First-principles data

formula & space group & system & functional & remark & result \\
\hline
F1 H1 K1 & C2/m, no. 12 & - & PBEsol & - & minimum optical phonon frequency ω$_{min}$ at the Γ point (imaginary modes negative) 69.06 cm-1; average high-frequency dielectric constant 1.889; n$_{∞}$ (orientational average) 1.375 \\
Ag1 Cd1 Y2 & P4/mmm, no. 123 & - & MACE-MPA-0 (machine-learned potential) & - & minimum optical phonon frequency ω$_{min}$ at the Γ point (imaginary modes negative) 78.12 cm-1 \\
Pd3 Zn1 & I4/mmm, no. 139 & - & r2SCAN & - & minimum optical phonon frequency ω$_{min}$ at the Γ point (imaginary modes negative) 124.5 cm-1 \\
Be1 S4 Zn3 & P3m1, no. 156 & - & r2SCAN & - & minimum optical phonon frequency ω$_{min}$ at the Γ point (imaginary modes negative) 61.21 cm-1; lattice thermal conductivity (κ$_{xx}$ + κ$_{yy}$ + κ$_{zz}$)/3 at 300 K 18.30 W/m-K; phonon thermal conductivity perpendicular to the c-axis at 300 K 19.02 W/m-K; lattice thermal conductivity κ$_{L}$ along c at 300 K 16.88 W/m-K; mean κ$_{lat}$ of the monoisotopic crystal at T = 300 K 19.58 W/m-K \\
Cu2 La1 Sc1 & Fm$\bar{3}$m, no. 225 & - & PBEsol & - & minimum optical phonon frequency ω$_{min}$ at the Γ point (imaginary modes negative) 59.18 cm-1 \\
Li3 S3 Ta1 Te1 & R3m, no. 160 & - & PBEsol & - & minimum optical phonon frequency ω$_{min}$ at the Γ point (imaginary modes negative) 54.46 cm-1; average high-frequency dielectric constant 3.493; n$_{∞}$ (orientational average) 1.869; double refraction (n$_{e}$ − n$_{o}$) 0.088 \\
Cd3 Se7 Zn4 & R3m, no. 160 & -2% (0001) biaxial strain & PBEsol & - & minimum optical phonon frequency ω$_{min}$ at the Γ point (imaginary modes negative) 20.56 cm-1 \\
SrSi2-type BaSi$_{2}$ & - & -1% (111) biaxial strain & MACE-MPA-0 (machine-learned potential) & - & minimum optical phonon frequency ω$_{min}$ at the Γ point (imaginary modes negative) 69.00 cm-1 \\
As1 Ga2 In2 P3 & R3m, no. 160 & at p = 0.5 GPa & r2SCAN & - & minimum optical phonon frequency ω$_{min}$ at the Γ point (imaginary modes negative) 44.11 cm-1 \\
Al3As2Sb & Imm2 & - & r2SCAN & - & minimum optical phonon frequency ω$_{min}$ at the Γ point (imaginary modes negative) 81.67 cm-1; lattice thermal conductivity (κ$_{xx}$ + κ$_{yy}$ + κ$_{zz}$)/3 at 300 K 48.55 W/m-K; mean κ$_{lat}$ of the monoisotopic crystal at T = 300 K 49.64 W/m-K \\
Cu1 La1 Mg1 P2 & P3m1, no. 156 & - & LDA & - & minimum optical phonon frequency ω$_{min}$ at the Γ point (imaginary modes negative) 104.2 cm-1 \\
Se5 Sn4 Sr1 & Immm, no. 71 & -3% [010] uniaxial strain & PBEsol & - & minimum optical phonon frequency ω$_{min}$ at the Γ point (imaginary modes negative) 39.32 cm-1 \\
Mg2 Mo1 O8 Sc2 W1 & C2/m, no. 12 & at p = 15 GPa & PBEsol & not the ground state & minimum optical phonon frequency ω$_{min}$ at the Γ point (imaginary modes negative) -393.3 cm-1 \\
Al2 Ga2 N3 P1 & Cmm2, no. 35 & - & PET-OMAD-S (machine-learned potential) & - & minimum optical phonon frequency ω$_{min}$ at the Γ point (imaginary modes negative) 142.8 cm-1 \\
Cd1 Ge1 P2 & I$\bar{4}$2d, no. 122 & keeping the CdGeAs$_{2}$ lattice & LDA & - & minimum optical phonon frequency ω$_{min}$ at the Γ point (imaginary modes negative) 67.91 cm-1 \\
Bi1 Ga1 In4 P4 & Imm2, no. 44 & - & r2SCAN & - & minimum optical phonon frequency ω$_{min}$ at the Γ point (imaginary modes negative) 22.66 cm-1 \\
C1 Ge3 Si4 & Amm2, no. 38 & - & PET-OMAD-S (machine-learned potential) & - & minimum optical phonon frequency ω$_{min}$ at the Γ point (imaginary modes negative) 75.93 cm-1 \\
Ag2 Ba1 Pt3 & P6/mmm, no. 191 & keeping the BaPt$_{3}$Cu$_{2}$ lattice & r2SCAN & - & minimum optical phonon frequency ω$_{min}$ at the Γ point (imaginary modes negative) 53.11 cm-1 \\
Fe3GaAl2 & P4/mmm & -3.6% biaxial strain in the (001) plane, other dimensions held & PET-OMat-S (machine-learned potential) & - & minimum optical phonon frequency ω$_{min}$ at the Γ point (imaginary modes negative) 167.2 cm-1 \\
Ca5Se4Te & I4/m & -2% biaxial strain in the (001) plane & PBEsol & - & minimum optical phonon frequency ω$_{min}$ at the Γ point (imaginary modes negative) 70.99 cm-1; average high-frequency dielectric constant 6.187; n$_{∞}$ (orientational average) 2.487; double refraction (n$_{e}$ − n$_{o}$) -0.020 \\
Ge1 Pb1 Se2 Sn2 Te2 & Pm, no. 6 & - & r2SCAN+rVV10 & - & minimum optical phonon frequency ω$_{min}$ at the Γ point (imaginary modes negative) 23.95 cm-1 \\
Ag2 Hg1 S4 Sn1 & I$\bar{4}$2m, no. 121 & uniaxial ε_[001] = +1%, ε$_{⊥}$ = 0 & PBEsol & - & minimum optical phonon frequency ω$_{min}$ at the Γ point (imaginary modes negative) 29.07 cm-1 \\
Ba1 La1 & P$\bar{6}$m2, no. 187 & - & BLYP & - & minimum optical phonon frequency ω$_{min}$ at the Γ point (imaginary modes negative) 36.20 cm-1 \\
Be1 Cu2 Se4 Si1 & I$\bar{4}$2m, no. 121 & - & PBEsol & - & minimum optical phonon frequency ω$_{min}$ at the Γ point (imaginary modes negative) 80.24 cm-1; lattice thermal conductivity (κ$_{xx}$ + κ$_{yy}$ + κ$_{zz}$)/3 at 300 K 9.355 W/m-K; phonon thermal conductivity perpendicular to the c-axis at 300 K 10.06 W/m-K; lattice thermal conductivity κ$_{L}$ along c at 300 K 7.942 W/m-K; mean κ$_{lat}$ of the monoisotopic crystal at T = 300 K 9.599 W/m-K \\
As2 Ga2 In5 P5 & R3m, no. 160 & at p = 3 GPa & PBEsol & - & minimum optical phonon frequency ω$_{min}$ at the Γ point (imaginary modes negative) 28.31 cm-1 \\
Hf2 Mo1 Si6 & C222, no. 21 & - & PBEsol & - & minimum optical phonon frequency ω$_{min}$ at the Γ point (imaginary modes negative) 97.98 cm-1; dimensionless electron–phonon coupling λ$_{el}$-ph 0.244; mean free path of electrons at 300 K 13.89 nm \\
As4Se3Te3 & Cm & -3% biaxial strain in the (100) plane & r2SCAN+D3(BJ) & - & minimum optical phonon frequency ω$_{min}$ at the Γ point (imaginary modes negative) 35.31 cm-1 \\
Co1 In1 Ni1 Sc1 & F$\bar{4}$3m, no. 216 & keeping the ScIrCoIn lattice & r2SCAN & - & minimum optical phonon frequency ω$_{min}$ at the Γ point (imaginary modes negative) 147.2 cm-1 \\
Ta5 V1 & Cmmm, no. 65 & +0.75% (010) biaxial strain & SevenNet-l3i5 (machine-learned potential) & - & minimum optical phonon frequency ω$_{min}$ at the Γ point (imaginary modes negative) 69.06 cm-1 \\
ScBiSe3 & P21/m & - & PET-OMAD-S+D3(BJ) (machine-learned potential) & - & minimum optical phonon frequency ω$_{min}$ at the Γ point (imaginary modes negative) 39.59 cm-1 \\
C1 Ge4 Si5 & I$\bar{4}$m2, no. 119 & at p = 6 GPa & PBEsol & - & minimum optical phonon frequency ω$_{min}$ at the Γ point (imaginary modes negative) 61.06 cm-1 \\
Zn2Ga2O5 & R3m & on the lattice of Cd2Ga2O5 & PBEsol & - & minimum optical phonon frequency ω$_{min}$ at the Γ point (imaginary modes negative) 58.37 cm-1 \\